crystal	space group	functional	remark	energy of mixing ΔE_mix (reference states: InAlS₂ and InAlSe₂, both in space group Pnma) [meV per atom]
In4Al4Se7S	Pm	hybrid DFT (HSE06)	doubtful: it includes the strain energy of another functional's geometry	-1.779